r2SCAN+rVV10 predicts that melt-quenched amorphous AsSeS (atomic ratio As:Se:S = 49:28:23) (remark: a learned potential made the glass) has a density ρ of 3.949 g/cm³, a Young's modulus E of 16.2 GPa, an average CN of 2.49, a mean nearest-neighbour bond distance of 2.384 Å and a formation energy of -0.0264 eV/atom.
DFT (r2SCAN) gives melt-quenched amorphous GeSeS (atomic ratio Ge:Se:S = 14:80:6) (remark: a learned potential made the glass) an ε(0) of 7.48.
DFT (r2SCAN) predicts that melt-quenched amorphous Sr–Si–O (23.5 at.% Sr, 17.7 at.% Si and 58.8 at.% O) (remark: a learned potential made the glass) has a formation energy of -3.172 eV/atom.
r2SCAN+D3 gives amorphous Ge22Si11Se67 (remark: a learned potential made the glass) a calculated bandgap without tail states of 1.81 eV.
r2SCAN+D3 predicts that melt-quenched amorphous GeSiSbSeS (atomic ratio Ge:Si:Sb:Se:S = 15:15:14:28.6:27.4) (remark: a learned potential made the glass) has a formation energy of -0.306 eV/atom.
DFT (r2SCAN) gives melt-quenched amorphous GeAsS (atomic ratio Ge:As:S = 27:34:39) (remark: a learned potential made the glass) an ε(0) of 12.0.
r2SCAN+rVV10 predicts that amorphous In50Zn50 oxide (remark: a learned potential made the glass) has a density ρ of 6.392 g/cm³, a Young's modulus E of 102 GPa, an average cation coordination of 4.83, a mean nearest-neighbour bond distance of 2.084 Å and a formation energy of -1.68 eV/atom.
a learned potential gives melt-quenched amorphous Si–Al–Ti–O–N (24.4 at.% Si, 9.3 at.% Al, 2.2 at.% Ti, 58.4 at.% O and 5.8 at.% N) a density ρ of 2.441 g/cm³, an atomic density of 71.56 atoms/nm³ and a mean coordination of the cations of 4.075.
DFT (r2SCAN) gives amorphous As40Te34Se26 (remark: a learned potential made the glass) an ε(0) of 16.5.
DFT (r2SCAN) gives melt-quenched amorphous Hf–Zr–Al–Si–O (23.1 at.% Hf, 5.8 at.% Zr, 3.4 at.% Al, 1.7 at.% Si and 66.1 at.% O) (remark: a learned potential made the glass) an ε(0) of 18.5.
r2SCAN+rVV10 predicts that melt-quenched amorphous Si–B–Al–O (20.5 at.% Si, 8.6 at.% B, 6.8 at.% Al and 64.1 at.% O) (remark: a learned potential made the glass) has a density ρ of 2.239 g/cm³, a Young's modulus E of 65.4 GPa, an average cation coordination of 3.79, a mean nearest-neighbour bond distance of 1.596 Å and a formation energy of -2.88 eV/atom.
DFT (r2SCAN) gives a-CoTaSiP (atomic ratio Co:Ta:Si:P = 67:17:6:10) (remark: a learned potential made the glass) a density ρ of 10.43 g/cm³, an average CN of 12.2, a mean nearest-neighbour bond distance of 2.568 Å and a formation energy of -0.146 eV/atom.
a learned potential predicts that melt-quenched amorphous Si–Y–Ta–O–N (23.4 at.% Si, 9.3 at.% Y, 4.5 at.% Ta, 44.6 at.% O and 18.2 at.% N) has a density ρ of 4.058 g/cm³, an atomic density of 74.95 atoms/nm³ and a mean coordination of the cations of 4.78.
r2SCAN+rVV10 predicts that melt-quenched amorphous Sn–Zn–In–O (20.3 at.% Sn, 11.5 at.% Zn, 6.5 at.% In and 61.8 at.% O) (remark: a learned potential made the glass) has a density ρ of 6.448 g/cm³, a Young's modulus E of 111 GPa, an average cation coordination of 5.39, a mean nearest-neighbour bond distance of 2.064 Å and a formation energy of -1.72 eV/atom.
r2SCAN with HSE06's shift gives melt-quenched amorphous GeTeSe (atomic ratio Ge:Te:Se = 44:45:11) (remark: a learned potential made the glass) a refractive index at a wavelength of 1550 nm of 4.446.
DFT (r2SCAN) predicts that melt-quenched amorphous Sn–Ge–Zn–Al–O (23.3 at.% Sn, 6.2 at.% Ge, 3.1 at.% Zn, 2.1 at.% Al and 65.3 at.% O) (remark: a learned potential made the glass) has an ε(0) of 13.9.